Calculated properties

BeHgS2 (space group Pmc21) by PET-MAD-S 1.6 (machine-learned potential) => incompressibility 74 GPa
Ir2InAl (space group P4/mmm) by DFT (PBEsol) => incompressibility 219 GPa
CdHg3SeTe3 (space group Amm2) by Stillinger-Weber (force field) => incompressibility 45 GPa
Be2CdHgSe4 (space group I-4) by DFT (PBEsol) => incompressibility 64 GPa
Rb2YSbTe4 (space group P2/m) by DFT (PBEsol) => incompressibility 29 GPa
Cu3ScIn2O6 (space group C2/m) by DFT-LDA => incompressibility 151 GPa
CaY2InS (space group P4/mmm) by DFT (PBEsol) => incompressibility 60 GPa
GdPt5Al2 (space group I4/mmm) by PET-OMat-S (machine-learned potential) => incompressibility 167 GPa
LiCaScF6 (space group P3) by r2SCAN meta-GGA => incompressibility 96 GPa
Ta5NbN6 (space group P-6) by PET-OMAD-S (machine-learned potential) => incompressibility 290 GPa
B5P2As2Sb (space group R3m) by MACE-MPA-0 (machine-learned potential) => incompressibility 151 GPa
Sr3CaSe8 (space group P2) by PET-OMat-S (machine-learned potential) => incompressibility 32 GPa
FrPtH (space group Cmcm) by DFT (PBEsol) => incompressibility 26 GPa
Ca2AuP (space group R3m) by optB88-vdW => incompressibility 41 GPa
BaAg2Al3 (space group P6/mmm) by DFT (PBEsol) => incompressibility 71 GPa
RuAl2 (space group Cmcm) by DFT (PBEsol) => incompressibility 176 GPa
Ta3In (space group P4/mmm) by HSE12s => incompressibility 173 GPa
V3N2 (space group R-3c) by MACE-MPA-0 (machine-learned potential) => incompressibility 257 GPa
TiSn2Se6 (space group R-3) by rVV10 => incompressibility 38 GPa
Cd2Pb2PSb3 (space group C2) by PET-OMat-S (machine-learned potential) => incompressibility 35 GPa
Ti3BC3 (space group P4/mmm) by PET-OMAD-S (machine-learned potential) => incompressibility 212 GPa
Zr2AgIn (space group P4/mmm) by PET-MAD-S 1.6 (machine-learned potential) => incompressibility 94 GPa
ZrSn2N4 (space group R3m) by DFT (PBEsol) => incompressibility 186 GPa
AlNbO4 (space group P2/c) by MACE-MPA-0+D3(BJ) (machine-learned potential) => incompressibility 190 GPa
MgCuP (space group P4/nmm) by PET-MAD-S 1.6 (machine-learned potential) => incompressibility 94 GPa
MgScGaO4 (space group Imma) by DFT (PBEsol) => incompressibility 173 GPa
MgYPd4 (space group F-43m) by r2SCAN meta-GGA => incompressibility 131 GPa
Mg2LiInS4 (space group I-42m) by DFT (PBEsol) => incompressibility 47 GPa
Ti2VW (space group Fm-3m) by PET-OMat-S (machine-learned potential) => incompressibility 139 GPa
Cu5NiCo2 (space group I4/mmm) by PET-OMat-S (machine-learned potential) => incompressibility 158 GPa
TiGeTe (space group P4/nmm) by HSE06 hybrid DFT => incompressibility 102 GPa
gamma TiAl by PET-OMAD-S (machine-learned potential) => incompressibility 107 GPa [experiment: TiAl (γ, P4/mmm): bulk modulus = 111 GPa]